Within binary-encounter-Bethe (BEB) theory on Hartree-Fock orbitals with an ωB97M-V threshold, gaseous BBr3(CO) (name: tribromo(carbonyl)boron) (remark: this method missed its lab check) is found to have a peak electron-impact TICS of 15.5 Å².

gaseous SnCl2(OiPr) (name: dichloro(isopropoxo)tin) was studied in binary-encounter-Bethe (BEB) theory on Hartree-Fock orbitals with an ωB97M-V threshold (remark: this method missed its lab check), where its peak electron-impact TICS equals 18.4 Å².

gaseous CoOI (name: iodooxocobalt) was studied in binary-encounter-Bethe (BEB) theory on G0W0 levels//ωB97X-D3(BJ) (remark: not checked against measurements), where its peak electron-impact TICS equals 9.98 Å² and its electron energy at the ionization cross section maximum equals 72 eV.

Within binary-encounter-Bethe (BEB) theory on G0W0 levels//ωB97X-D3(BJ), gaseous B(SiH3)2 (name: bis(silyl)boron) (remark: this method missed its lab check) is found to have a peak electron-impact TICS of 11.9 Å².

Within binary-encounter-Bethe (BEB) theory on G0W0 levels//ωB97X-D3(BJ), gaseous InMe2(OCH2CF3) (name: dimethyl(2,2,2-trifluoroethoxo)indium) (remark: this method missed its lab check) is found to have a peak electron-impact TICS of 19.7 Å².

Within binary-encounter-Bethe (BEB) theory on Hartree-Fock orbitals with an ωB97M-V threshold, gaseous ZnEtCl (name: chloro(ethyl)zinc) (remark: this method missed its lab check) is found to have a peak electron-impact TICS of 11.3 Å².

Within binary-encounter-Bethe (BEB) theory on Hartree-Fock orbitals with an ωB97M-V threshold, gaseous AlF(OH) (name: fluoro(hydroxo)aluminium) (remark: this method missed its lab check) is found to have a peak electron-impact TICS of 5.28 Å².

Within binary-encounter-Bethe (BEB) theory on Hartree-Fock orbitals with an ωB97M-V threshold, gaseous SnH2I (name: dihydridoiodotin) (remark: this method missed its lab check) is found to have a peak electron-impact TICS of 10.5 Å².

gaseous CCl3I (name: trichloroiodomethane) was studied in binary-encounter-Bethe (BEB) theory on Hartree-Fock orbitals with an ωB97M-V threshold (remark: this method missed its lab check), where its peak electron-impact TICS equals 15.7 Å².

gaseous Mo(NtBu)H2 (name: (tert-butylimido)dihydridomolybdenum) was studied in binary-encounter-Bethe (BEB) theory on G0W0 levels//ωB97X-D3(BJ) (remark: not checked against measurements), where its peak electron-impact TICS equals 20.3 Å² and its electron energy at the ionization cross section maximum equals 71 eV.

Within binary-encounter-Bethe (BEB) theory on Hartree-Fock orbitals with an ωB97M-V threshold, gaseous Y(NH2)(NEtMe)2 (name: amidobis(ethylmethylamido)yttrium) (remark: not checked against measurements) is found to have a peak electron-impact TICS of 28.1 Å² and an electron energy at the ionization cross section maximum of 75 eV.

gaseous ZrCpCl3 (name: trichloro(cyclopentadienyl)zirconium) was studied in binary-encounter-Bethe (BEB) theory on G0W0 levels//ωB97X-D3(BJ) (remark: not checked against measurements), where its peak electron-impact TICS equals 25.9 Å² and its electron energy at the ionization cross section maximum equals 70 eV.